Simulation summary

The etch step (*Si)2(*SiH)Si(OH) + H2O(g) → (*Si)2Si(OH)2 + *SiH2 (H2O breaking the Si-Si dimer bond) on Si(100)-(2×1), with one OH and one H on each dimer, and every OH on the same side of the row (1.18 nm² cell) was studied in HSE06-D3(BJ)//r²SCAN+rVV10 (remark: r2SCAN+rVV10 missed its lab check on barriers), where its activation energy from the adsorbed state equals 1.48 eV, its TS energy relative to separated reactants equals 0.85 eV and its activation barrier in the reverse direction equals 1.73 eV. Within RPBE ΔSCF on r²SCAN+rVV10 geometries, a surface Ni atom (bonded to H and 5 Si, and to Ge of the adsorbate; 0.2 Å above the adsorbate-free surface's top heavy atom) beside intact adsorbed GeH4 on bare NiSi(010), in the setting Pnma, whose b is the shortest axis (coverage 0.89 per nm²) (remark: its lab check passed, but had no case like this; the thin slab distorts; the surface is metastable, as it has a lower form; partly dissociated, with a bond stretched by over 18%; its calibration, in a metal, may not carry over; at best metastable, as a reacted form is lower) is found to have a binding energy of the Ni 2p3/2 photoemission line (zero at the Fermi level, calibrated using one measured line) of 853.23 eV. Within RPBE//rev-vdW-DF2, adsorbed SiHBr on silicon-terminated MoSi2(10-11) (hexagonal polymorph) (remark: the same calculation in rev-vdW-DF2 missed its lab check) is found to have a formation energy relative to SiH4(g), HBr(g) and H2(g) of -1.07 eV. In experiments on Pt2Si (I4/mmm), the work function is 5.6 eV (approximate mid-value of reported values). Pt2Si (2 1 1) in I4/mmm (outer planes as cut: Si/Pt/Pt/Si at depths of 0.0/0.4/1.3/1.7 Å, axes: 4.0 × 4.0 × 6.0 Å) was studied in optB88-vdW//rev-vdW-DF2 (remark: not checked against measurements), where its vacuum work function equals 4.8 eV. layer of P adatoms on the (110) surface of NiAl with mixed Al-Ni termination (0.94 nm² cell) was studied in rev-vdW-DF2, where its eΦ at an adsorbate coverage of 14.9 per nm² equals 5.04 eV, its mean Bader partial charge summed over each adsorbate, at 14.9 adsorbates per square nanometer equals -0.29 e, its eΦ at an adsorbate coverage of 17.0 per nm² equals 5.08 eV and its mean Bader partial charge summed over each adsorbate, at 17.0 adsorbates per square nanometer equals -0.26 e. the gas-phase reaction cod → cyclo[CH2CH2CHCHCH2CHCHCH] + H (cod: 1,5-cyclooctadiene) was studied in a collision-limit estimate on ωB97M(2)//PBE0-D3(BJ) with Lindemann falloff (remark: not checked against measurements), where its log k upper limit (base 10, k in s⁻¹) at 300 °C and 100 Pa N2 equals -15.5. Within r²SCAN+rVV10, the reaction Si-O + HF → Si-F + H-O of one molecule with one Si-O bond in organosilicate glass (SiCOH) with one methyl group to each Si (modelled as Si22C22O33H66) (at one 1.64 Å bond picked for a low transition state, with the attacked Si bonded to 2 O and 2 C, and the leaving O to 2 Si at an angle of 137° to the bond) (remark: the glass is a bond-switching model) is found to have a ZPE correction to the energy of the unreacted molecule next to the bond (relative to the free gas and bare glass) of 0.07 eV and a zero-point energy correction to the reaction energy (relative to the free gas and the empty glass) of 0.09 eV. Within LAK on r²SCAN geometries, a Zn atom (bonded to 4 O at 1.88 to 2.02 Å) in a-InZnO (In:Zn = 2:1) (defect-free, quenched sample 2) (remark: such values missed their lab check; a learned potential made the glass) is found to have a ⁶⁷Zn quadrupole coupling C_Q (eQV_zz/h) of 18.7 MHz.